First-principles data

Calculations on LiAuCl2 (lithium gold chloride) in #156 with GW (G0W0 from LDA) yield a theoretical bandgap of 2.88 eV. Calculations on Al5 C3 N1 in #194 (+2% strain along the [0001] axis, no transverse cell relaxation) with DFT (PBEsol) yield a mean nearest-neighbour distance of 1.967 Å, a minimum first-shell coordination distance d_min of N of 1.924 Å and a first-shell N bond distance (max.) of 2.046 Å. With DFT (PBEsol), we obtain for Mg2Cd4ZnSe7 in R3m (+1% uniaxial strain along [0001]) an a-axis length of 4.216 Å, a unit-cell edge length c of 73.33 Å, a mass per unit volume of 4.928 g/cc, a mean nearest-neighbour distance of 2.571 Å, a minimum first-shell coordination distance d_min of Zn of 2.449 Å and a first-shell Zn bond distance (max.) of 2.533 Å. With DFT (PBE), we obtain for digallium pentatelluride in #87 a volume per atom of 33.3 Å³ per atom. With DFT (PBEsol), we obtain for cadmium silicon arsenide in #160 (biaxial ε_∥ = -1.2%, (0001) plane) a volume per atom of 24.1 Å³ per atom. Calculations on AlSc2Ga3N6 (aluminum scandium gallium nitride) in #156 with PET-MAD-S 1.6 (machine-learned potential) yield an E_form of -1.07 eV per atom. With PET-MAD-S 1.6 (machine-learned potential), we obtain for ordered Hf0.5Zr0.5N in #123 (biaxial ε_∥ = -0.8%, (001) plane) a lowest zone-center optical phonon frequency (negative if imaginary) of 145.3 cm-1. Calculations on H2 Hf1 O6 Sb2 in #164 with LDA+U yield a directionally averaged hole effective mass (harmonic mean) of 2.362 m_e. With DFT (PBE), we obtain for V3Se4 (vanadium selenide) in #12 (magnetic ordering: ferromagnetic) a magnetization M of 0.28 μB/atom. With PET-OMat-S (machine-learned potential), we obtain for Ni4GeSi in C2/m (remark: doubtful) an E_form of -0.28 eV per atom. Calculations on ordered W0.5Mo0.5S2 in #187 (P = 0.5 GPa) with GFN1-xTB (tight binding) yield a volume per atom of 17.2 Å³ per atom. With DFT (PBE), we obtain for LaMgBiSb in P4/nmm a mass per unit volume of 7.002 g/cc, a mean nearest-neighbour distance of 3.147 Å, an a-axis length of 4.567 Å, a unit-cell edge length c of 11.23 Å and a ⟨d_NN⟩ (Mg site, 12-fold coordination) of 3.336 Å. Calculations on orthorhombic potassium niobate with GW (G0W0 from PBEsol) yield a theoretical minimum vertical band gap of 4.384 eV. Calculations on Cu2O in Pn-3m with WC yield a theoretical bandgap of 0.56 eV. Measurements on it find a band gap of 2.2 eV (0 K). With r2SCAN meta-GGA, we obtain for intermetallic Ir7Pt in #65 (biaxial ε_∥ = -2.4%, (010) plane) an a-axis length of 5.330 Å, a b of 7.891 Å, a unit-cell edge length c of 5.333 Å, a mass per unit volume of 22.81 g/cc, a mean nearest-neighbour distance of 2.655 Å and a minimum first-shell coordination distance d_min of Pt of 2.665 Å. Calculations on Bi3 In4 P1 in #38 with DFT-LDA yield an electronic density of states near the Fermi level (within about 0.2 eV) of 0.443 states/eV per atom. Calculations on LaScSi2O7 in C2 with HSE06 hybrid DFT yield a theoretical bandgap of 6.67 eV. With HSE06 hybrid DFT, we obtain for SnGe4Se2Te3 in Cm a theoretical bandgap of 0.25 eV. Calculations on GeSi2O6 in C2 with DFT (PBEsol) yield an a-axis length of 8.666 Å, a b of 4.931 Å, a unit-cell edge length c of 5.511 Å, a mass per unit volume of 3.170 g/cc, a mean nearest-neighbour distance of 1.639 Å and an interaxial angle β in the conventional cell of 90.65 °. With DFT (PBEsol), we obtain for ordered In0.5Ga0.5As in #156 (cell parameters taken from InGaP2) (remark: without LO-TO splitting) a highest Γ-point phonon frequency of 287 cm-1. With DFT (PBE), we obtain for ordered In0.5GaAl0.5O3 in #146 (biaxial ε_∥ = -1%, (0001) plane) a conduction-band effective mass of 0.24 m_e. Calculations on C1 Ge2 Pb9 in #156 with DFT (PBEsol) yield a volume per atom of 33.9 Å³ per atom. Calculations on intermetallic LiPd4HgAl2 in #166 with DFT (PBE) yield an electronic density of states near the Fermi level (within about 0.2 eV) of 0.365 states/eV per atom. With PET-OMAD-S (machine-learned potential), we obtain for ZrWO5 (zirconium tungsten oxide) in #107 a lowest zone-center optical phonon frequency (negative if imaginary) of -161.8 cm-1. Calculations on Mn5FeGe2 (manganese iron germanide) in #38 (under +3% shear between [100] and [010]) with DFT (PBEsol) yield an electronic density of states near the Fermi level (within about 0.2 eV) of 0.831 states/eV per atom, an electron spin polarization in an energy window around E_F of 22.93 %, a largest single-site spin moment (m_max) of 1.610 μ_B, a strain energy of 2.469 meV atom⁻¹ and a σ_shear of 2.256 GPa. With DFT (PBEsol), we obtain for Nb2CN in P4/mmm (+1.5% shear strain between [110] and [001]) a Fermi velocity averaged over the Fermi surface of 7.957 10⁵ m/s, a strain energy of 1.084 meV atom⁻¹ and a σ_shear of 2.167 GPa. With DFT-LDA, we obtain for Cd6 S3 Se2 Te1 in #8 (-1% uniaxial deformation along [100]) (remark: doubtful: the gap is so narrow that the bands may be inverted) a conduction-band effective mass of 0.06 m_e. With MACE-MPA-0 (machine-learned potential), we obtain for Ta2HfNbCo6Al2 in P3m1 an arithmetic mean of the Voigt and Reuss shear moduli of 67.06 GPa, a polycrystalline Young's modulus (Hill) of 179.3 GPa, a stiffness matrix element C11 of 319.8 GPa, a stiffness matrix element C12 of 121.6 GPa, a stiffness matrix element C13 of 125.7 GPa and a stiffness matrix element C33 of 269.3 GPa. With PBE+D3(BJ), we obtain for Hg2 Sb2 Te5 in #164 (biaxial ε_∥ = -1%, (0001) plane) (remark: doubtful) an electronic density of states near the Fermi level (within about 0.2 eV) of 0.263 states/eV per atom and a strain energy of 1.128 meV atom⁻¹. With PBE+D3(BJ), we obtain for O4 S1 Zn2 in #13 (+1.5% (001) biaxial strain, out-of-plane dimension fixed) a conduction-band effective mass of 0.39 m_e. Calculations on intermetallic NbV in #65 (under +1.5% shear between [100] and [001]) with DFT (PBE) yield a lowest zone-center optical phonon frequency (negative if imaginary) of 141.5 cm-1. With DFT (PBE), we obtain for ordered Zr0.25Hf0.25Ti0.5O2 in #2 a directionally averaged hole effective mass (harmonic mean) of 2.846 m_e.